Computed values

compound	symmetry	system	theory	remark	isotropic HFCC of ²⁹Si [MHz]	anisotropic part b of the silicon-29 hyperfine interaction (where A∥ = a + 2b) [MHz]
4H-SiC	P63mc	B on Si's site next to Cl on C's site, 4H polytype, charge +1, spin 1/2, on the hexagonal site of C and the quasi-cubic site of Si, about C1 symmetry, nucleus: Si with 4 C at 1.89 to 1.91 Å and 1 Si at 2.64 Å, 2.64 Å from the atom with the most spin	HSE06	the isotropic part lacks core polarization	-2.08	-1.46